We ran DFT-r2SCAN on an O atom (bonded to 2 In and 1 Zn; 3.86 Å from the defect) at an O vacancy holding two H (charge 0; as two H on metals; the missing O was bonded to 4 In; nearest metals In at 2.1 Å, In at 2.3 Å, In at 2.3 Å, In at 2.5 Å and Zn at 3.5 Å) in amorphous InGaZnO4 of low density (5.53 g/cm³) (remark: such values missed their lab check; a learned potential made the glass; the structure isn't a minimum in HSE06) and found that its ¹⁷O quadrupole coupling C_Q (eQV_zz/h) is 5.19 MHz and its asymmetry parameter of the nuclear quadrupole interaction is 0.44.